Calculated properties

Q: What does HSE06 hybrid DFT give for Lu3FeSb (Pm-3m)?
A: The density of states within about 0.2 eV of the Fermi level is 0.837 states/eV per atom, the shear modulus (Hill average) is 20.96 GPa, the Young's modulus (Hill average) is 56.53 GPa, the Poisson's ratio (Hill average) is 0.349, the longitudinal speed of sound in a polycrystal is 3.109 km/s and the transverse speed of sound in a polycrystal is 1.499 km/s.